First-principles data

| compound | functional | remark | valence offset (film less substrate) [eV] | conduction offset (film less substrate) [eV] |
|---|---|---|---|---|
| MgF2 (100) (P42/mnm)/XeF2 (110) (I4/mmm) heterostructure | r²SCAN+rVV10 with HSE06 band edges | - | -2.02 | 3.73 |
| Pm-3m SrTiO3(110) on C2/m Zn2V2O7(021) | r²SCAN+rVV10 with HSE06 band edges | - | -0.129 | -0.245 |
| Fd-3m Gd2Ti2O7(110) on Pm-3m KZnF3(110) | r²SCAN+rVV10 with HSE06 band edges | 4f levels left out | 2.08 | 0.189 |
| R-3m CuRhO2(10-14) on P21/m ZrSe3(001) | r²SCAN+rVV10 with HSE06 band edges | - | -0.682 | 0.663 |
| Lu2SiO5 (20-1) (C2/c)/Y2SiO5 (20-1) (C2/c) heterostructure | r²SCAN+rVV10 with HSE06 band edges | - | 0.147 | 0.103 |
| Cmcm CaSO4(100) on I41/amd YPO4(100) | r²SCAN+rVV10 with HSE06 band edges | - | -0.391 | -0.0443 |
| SiC (110) (F-43m)/BN (110) (F-43m) heterostructure | r²SCAN+rVV10 with HSE06 band edges | - | 1.05 | -2.52 |
| F-43m CuI(110) on Fm-3m HfO2(110) | r²SCAN+rVV10 with HSE06 band edges | - | 3.46 | 0.586 |
| Na2S5 (011) (Pnma)/Si (100) (Fd-3m) heterostructure | r²SCAN+rVV10 with HSE06 band edges | - | -0.237 | 1.43 |
| BaSnO3 (100) (Pm-3m)/Rb2HgO2 (001) (I4/mmm) heterostructure | r²SCAN+rVV10 with HSE06 band edges | - | 0.834 | 0.0249 |
| TiO2 (110) (P42/mnm)/InVO4 (010) (Cmcm) heterostructure | r²SCAN+rVV10 with HSE06 band edges | - | 3.02 | 1.75 |
| F-43m GaAs(110) on Fdd2 Au2O3(110) | r²SCAN+rVV10 with HSE06 band edges | - | 1.14 | -0.0569 |
| RbF (100) (Fm-3m)/BaTiO3 (11-20) (R3m) heterostructure, lattice match 2 | r²SCAN+rVV10 with HSE06 band edges | - | -2.03 | 2.04 |
| La2O3 (0001) (P-3m1)/MnPS3 (001) (C2/m) heterostructure | r²SCAN+rVV10 with HSE06 band edges | - | 0.595 | 2.88 |
| Fm-3m LiBr(110) on F-43m AlP(110), fit 2 | r²SCAN+rVV10 with HSE06 band edges | - | -2.14 | 1.73 |
| CaI2 (0001) (P-3m1)/KNdTe2 (0001) (R-3m) heterostructure | r²SCAN+rVV10 with HSE06 band edges | 4f levels left out | -4.10 | -1.41 |
| Fm-3m SrF2(110) on I-4 ZnAl2Te4(001), fit 3 | r²SCAN+rVV10 with HSE06 band edges | - | -5.58 | 1.29 |
| NaCl (100) (Fm-3m)/PrOCl (001) (P4/nmm) heterostructure | r²SCAN+rVV10 with HSE06 band edges | 4f levels left out | -0.660 | 0.133 |
| I41/amd YPO4(100) on Fm-3m HgF2(111) | r²SCAN+rVV10 with HSE06 band edges | - | -0.234 | 5.15 |
| Ta2O5 (100) (C2/c)/Sr4P2O (101) (I4/mmm) heterostructure | r²SCAN+rVV10 with HSE06 band edges | - | -3.89 | -1.11 |
| MgO (100) (Fm-3m)/Ba2PdF6 (100) (Cmce) heterostructure | r²SCAN+rVV10 with HSE06 band edges | - | 1.13 | 3.80 |
| Y2GeO5 (20-1) (C2/c)/ZnS (110) (F-43m) heterostructure | r²SCAN+rVV10 with HSE06 band edges | - | -1.47 | 0.992 |
| GeO2 (10-11) (P3121)/GaPO4 (10-12) (P3121) heterostructure | r²SCAN+rVV10 with HSE06 band edges | - | -0.00326 | -1.28 |
| Gd2O3 (110) (Ia-3)/CuAlS2 (110) (I-42d) heterostructure | r²SCAN+rVV10 with HSE06 band edges | 4f levels left out | -2.62 | -0.365 |
| MgGeN2 (010) (Pna21)/BN (110) (F-43m) heterostructure | r²SCAN+rVV10 with HSE06 band edges | - | -0.336 | -1.96 |
| BaB2O4 (11-20) (R3c)/K2PdCl4 (100) (P4/mmm) heterostructure | r²SCAN+rVV10 with HSE06 band edges | - | -0.213 | 3.46 |
| InGa3N4 (010) (Cm) [wurtzite (11-20)]/La4Ti3O12 (10-14) (R-3) heterostructure | r²SCAN+rVV10 with HSE06 band edges | - | 2.18 | -0.124 |
| NaBr (110) (Fm-3m)/SrAu2O4 (100) (I41/a) heterostructure | r²SCAN+rVV10 with HSE06 band edges | - | -1.57 | 0.638 |
| KLuS2 (10-14) (R-3m)/CuInSe2 (110) (I-42d) heterostructure | r²SCAN+rVV10 with HSE06 band edges | - | -1.06 | 1.48 |
| LiBr (100) (Fm-3m)/KNdTe2 (0001) (R-3m) heterostructure, lattice match 2 | r²SCAN+rVV10 with HSE06 band edges | 4f levels left out | -4.52 | 0.0275 |
| LiBr (100) (Fm-3m)/Cu3VSe4 (100) (P-43m) heterostructure | r²SCAN+rVV10 with HSE06 band edges | - | -1.88 | 2.56 |
| Fm-3m RbF(100) on R-3m Ba3V2O8(01-12) | r²SCAN+rVV10 with HSE06 band edges | - | -1.25 | 1.15 |